First-principles data

compound & space group & case & theory & mean density of states in a window of roughly ±0.4 eV centred on E_F [states/eV per atom] & energy relative to the unstrained structure [meV atom⁻¹] & uniaxial stress σ (positive in tension) [GPa] \\
\hline
ordered Ba₀.₂₅Ca₀.₇₅ZnGe & No. 12 & -0.8% uniaxial strain along [001] & HSE06 & 0.139 & 0.610 & -1.017 \\